compound	symmetry	method	shear modulus [GPa]	elastic modulus (E) [GPa]
Ba2NbVC2N2	Pmma	r2SCAN	40	107